Calculated properties

Compound; Case; Method; Remark; dNN of Sn [Å]
an extra Sn atom in hydrogenated amorphous silicon, with 10% H; charge 0, mean over cells' lowest sites; r²SCAN; "this method missed its lab check; a learned potential made the glass"; 2.61